First-principles data

crystal & space group & functional & result \\
\hline
ZnP$_{3}$O$_{9}$ & Cc & r²SCAN & n(Zn 3d) per atom summed over filled states 9.9; mean energy of the filled zinc 3d states measured from the Fermi level -3.78 eV; n(P 3p) per atom summed over filled states 1.1; mean energy of the filled phosphorus 3p states measured from the Fermi level -5.89 eV; n(O 2p) per atom summed over filled states 5.0; mean energy of the filled oxygen 2p states measured from the Fermi level -3.07 eV \\
Pd$_{6}$PtIn & C2/m & r²SCAN & n(Pd 4d) per atom summed over filled states 9.3; mean energy of the filled palladium 4d states measured from the Fermi level -2.52 eV; n(Pt 5d) per atom summed over filled states 9.0; mean energy of the filled platinum 5d states measured from the Fermi level -2.76 eV; n(In 5s) per atom summed over filled states 1.1; mean energy of the filled indium 5s states measured from the Fermi level -6.39 eV \\